compound & system & functional & remark & maximum zone-center phonon frequency (no LO-TO splitting) [1/cm] \\
\hline
Nb2GaC MAX phase & +2.4% biaxial strain parallel to (10-10) & HSE06 & without LO-TO splitting & 668 \\